Computed values

La3FeRu2Co6 [C2/m]; GGA-PBEsol (remark: doubtful: it relaxed to a cell whose proportions differ from the given one's by over 8%); alloy formation enthalpy from the R-3m parent compounds LaRuCo2 and LaFeCo2: -2.436 meV/atom; Poisson's ratio (Hill): 0.331; speed of sound (longitudinal, polycrystalline): 4.638 km/s; transverse elastic wave velocity in the polycrystal: 2.331 km/s; Debye temperature (elastic): 298.6 K